Computed values

Crystal, System, Method, Remark, Mean energy of reaction for building up this coverage from zero [eV]
"F/O/Ir(111) with θ_O = 0.25 ML (fcc, 2×2) and 23.6 F nm⁻²", "reaction F(g) → F(surface), 1.02 nm² cell", RPBE//r²SCAN+rVV10, "r2SCAN+rVV10 missed its lab check; a rebuilt layer, which a real surface needn't reach", -2.64